First-principles data

With WC, we obtain for Na3AuTe2 (R-3c) a Debye temperature from elastic wave velocities of 142.4 K.